optB88-vdW//rev-vdW-DF2 predicts that the reaction MoO2Cl2* + B* → MoO2Cl* + BCl* on Mo(110) precovered with 23.2 B per nm² (surface cell area 1.12 nm²) (remark: the same calculation in rev-vdW-DF2 missed its lab check on clean surfaces' barriers; the barrier may be far too high, as the path may not begin at the reactant's lowest pose) has an activation energy relative to the separately adsorbed reactants of 2.33 eV.